First-principles data

Compound	Symmetry	Functional	Remark	Result
t-ZrO2	-	SevenNet-0 (machine-learned potential)	-	maximum phonon frequency at Γ (simulation cell) 663.7 cm^-1
orthorhombic CdZn2S3	Cmc21, No. 36	PBE	-	maximum phonon frequency at Γ (simulation cell) 311.9 cm^-1; E_mix (ref. CdS and ZnS, both P63mc) 4.108 meV atom⁻¹
MgPbO2	P4mm	LDA	doubtful: it relaxed to a cell whose proportions differ from the given one's by over 8%	maximum phonon frequency at Γ (simulation cell) 573.8 cm^-1
Cd2TeS	P-4m2	PBE	-	maximum phonon frequency at Γ (simulation cell) 235.4 cm^-1; E_mix (ref. CdTe and CdS, both F-43m) 37.70 meV atom⁻¹
cubic Al3ScN4	P-43m, No. 215	LDA	-	maximum phonon frequency at Γ (simulation cell) 726.7 cm^-1; E_mix (ref. AlN and ScN, both F-43m) 80.95 meV atom⁻¹
monoclinic Al8C3Ge3	Cm, No. 8	PET-MAD-S 1.6 (machine-learned potential)	-	maximum phonon frequency at Γ (simulation cell) 766.7 cm^-1
orthorhombic Bi3ScO4S2	Amm2, No. 38	MACE-MPA-0 (machine-learned potential)	-	maximum phonon frequency at Γ (simulation cell) 560.0 cm^-1
monoclinic SnPb2SiCl12	C2, No. 5	PET-OMAD-S+D3(BJ) (machine-learned potential)	-	maximum phonon frequency at Γ (simulation cell) 405.6 cm^-1
orthorhombic Li4SiCPN3	Amm2, No. 38	PBEsol	-	maximum phonon frequency at Γ (simulation cell) 1971 cm^-1
corundum-type In2O3	R-3c	PBEsol	-	maximum phonon frequency at Γ (simulation cell) 588.8 cm^-1
rhombohedral Ag3CuO2	R-3m, No. 166	optB88-vdW	-	maximum phonon frequency at Γ (simulation cell) 613.6 cm^-1; E_mix (ref. Cu2O and Ag2O, both Pn-3m) -16.09 meV atom⁻¹
orthorhombic Ga2InSc2Y2N7	Imm2, No. 44	r²SCAN	-	maximum phonon frequency at Γ (simulation cell) 665.2 cm^-1
tetragonal Al2SbAs	P-4m2, No. 115	PBE+D3	-	maximum phonon frequency at Γ (simulation cell) 366.0 cm^-1; E_mix (ref. AlAs and AlSb, both F-43m) 34.50 meV atom⁻¹
BaPb3S4O12	Pm	SevenNet-l3i5 (machine-learned potential)	-	maximum phonon frequency at Γ (simulation cell) 931.6 cm^-1; E_mix (ref. PbSO3 and BaSO3, both Pnma) -2.679 meV atom⁻¹
tetragonal Si3Ge	P-4m2, No. 115	SevenNet-0 (machine-learned potential)	-	maximum phonon frequency at Γ (simulation cell) 384.2 cm^-1; mixing energy relative to Ge and Si in the Fd-3m structure -7.569 meV atom⁻¹
YGa3O6	R3	PBEsol	-	maximum phonon frequency at Γ (simulation cell) 656.9 cm^-1; E_mix (ref. Y2O3 and Ga2O3, both R-3c) 43.71 meV atom⁻¹
cubic NbTaLi2O6	Fm-3m, No. 225	SevenNet-l3i5 (machine-learned potential)	-	maximum phonon frequency at Γ (simulation cell) 948.5 cm^-1
rocksalt InN	Fm-3m, No. 225	PBE+D3	-	maximum phonon frequency at Γ (simulation cell) 464.1 cm^-1
tetragonal InKTe2	I4/mcm, No. 140	PBEsol	-	maximum phonon frequency at Γ (simulation cell) 183.5 cm^-1
c-Si	-	LDA	-	maximum phonon frequency at Γ (simulation cell) 520.5 cm^-1
tetragonal CdMgO2	P4/mmm, No. 123	PBEsol	-	maximum phonon frequency at Γ (simulation cell) 495.2 cm^-1
InH3O3	P63/m	PBEsol	-	maximum phonon frequency at Γ (simulation cell) 3550 cm^-1
monoclinic Si2TeS3	C2, No. 5	PBEsol	-	maximum phonon frequency at Γ (simulation cell) 519.9 cm^-1; E_mix (ref. SiS2 and SiTe2, both I-42d) 26.91 meV atom⁻¹
monoclinic ZrHfSr2S5O	Cm, No. 8	MACE-MPA-0 (machine-learned potential)	-	maximum phonon frequency at Γ (simulation cell) 539.5 cm^-1